Crystal & Symmetry & Case & Theory & Remark & Result & experiment \\
\hline
orthorhombic perovskite O$_3$SnSr (100) surface & Pnma & - & r²SCAN+rVV10 & - & specific surface energy 1.63 J m-2 & - \\
magnesium hafnium oxide Mg$_2$HfO$_4$ & C2/m & - & r2SCAN meta-GGA & - & heat of formation -3.24 eV atom⁻¹ & - \\
4H-SrMnO3 & P63/mmc & - & r²SCAN+U+rVV10 & - & heat of formation -2.57 eV atom⁻¹ & - \\
Cu2CdSnSe3S & Cm & - & the study of doping limits (r²SCAN+rVV10, against HSE06's band edges) & - & n-type doping limit below the conduction band minimum 0.13 eV; p-type pinning level E$_{pin}$ − E$_{VBM}$ 0.08 eV & - \\
intermetallic TiAg$_{15}$ & Pmmm & - & r2SCAN meta-GGA & - & net magnetization 0.00 Bohr magnetons per atom & - \\
Y2Co15Ga2 & R-3m & (11-23) surface & r2SCAN meta-GGA & - & specific surface energy 2.00 J m-2 & - \\
CdCu$_2$GeSe$_3$Te & Cm & - & HSE06 hybrid DFT & - & calculated bandgap energy 0.80 eV & - \\
barium yttrium copper selenide BaYCuSe$_3$ & Cmcm & neutral Se vacancy & r²SCAN+rVV10 & - & total magnetic moment difference (cell with one vacancy minus perfect cell) 0.00 Bohr magnetons & - \\
manganese nickel silicide MnNiSi$_2$ & P2$_1$ & - & r²SCAN+rVV10 & - & bulk elastic modulus 191 GPa & - \\
silver zirconium telluride Ag$_4$ZrTe$_4$ & P2/m & - & HSE06 hybrid DFT & - & calculated bandgap energy 0.07 eV & - \\
Dy$_2$S$_2$Te & Immm & - & HSE06 hybrid DFT & 4f levels left out & calculated minimum direct band gap 2.92 eV & - \\
tungsten selenide WSe$_2$ & P6$_3$/mmc & substitutional F on the Se site & the study of a defect in HSE06 (with r²SCAN+rVV10's lattice and size correction) & - & E$_A$ − E$_{VBM}$ of the defect (HSE06) 1.44 eV; HSE06-calculated depth ΔE of the deepest defect level from the closer of E$_c$ and E$_v$ 0.74 eV; fluorine donor binding energy below the conduction band edge with the HSE06 hybrid functional 0.78 eV & - \\
CN$_4$Si$_2$ & C2 & spin-paired calculation & r²SCAN+rVV10 & - & average volume per atom 12.7 Å3/atom & - \\
tantalum niobium carbide TaNb$_2$C$_3$ & C2/m & - & DFT (PBEsol) & - & heat of formation -0.64 eV atom⁻¹ & - \\
BF$_5$Mg & C2/c & - & HSE06 hybrid DFT & - & calculated bandgap energy 10.01 eV & - \\
barium magnesium vanadium oxide BaMg$_2$V$_2$O$_8$ & I4$_1$/acd & elements: metals & r²SCAN+U & - & lowest formation energy of an A$_B$ + B$_A$ antisite defect pair 4.57 eV & - \\
barium cadmium oxide BaCd$_2$O$_3$ & P$\bar{3}$m1 & - & r2SCAN meta-GGA & - & average volume per atom 15.3 Å3/atom & - \\
intermetallic Sr$_3$Ag$_2$Ga$_9$ (123) surface & Immm & - & r2SCAN meta-GGA & - & work function 3.58 eV & - \\
LuTa3O9 & P21/m & - & HSE06 hybrid DFT & - & average volume per atom 12.2 Å3/atom & - \\
Fe5Ga2Si & I4/mmm & double counting: fixed, kelvin: 600 & r²SCAN+DMFT at 600 K with a fixed double counting, paramagnetic & - & DMFT-calculated electronic gap of the paramagnet 0.0 eV & - \\
BN & Fmm2 & - & r²SCAN+D4 & - & ρ$_{calc}$ 2.29 g/cm3; signed distance to the hull of all other phases (positive above) -1225 meV atom⁻¹ & BN (cubic (β), F-43m): density 3480 kg/m³, or 3.48 g/cm³ \\
barium indium telluride BaIn$_2$Te$_4$ & Cccm & - & HSE06 hybrid DFT & - & calculated minimum direct band gap 1.84 eV & - \\
Ta2V3C4 & C2/m & (201) surface & r2SCAN meta-GGA & - & work function 3.76 eV & - \\
orthorhombic CaO$_3$Ti & Pnma & - & r²SCAN+rVV10 & - & ρ$_{calc}$ 4.09 g/cm3; signed distance to the hull of all other phases (positive above) -40 meV atom⁻¹; cohesive energy 6.64 eV atom⁻¹ & density 4 g/cm³ (perovskite, specific gravity) \\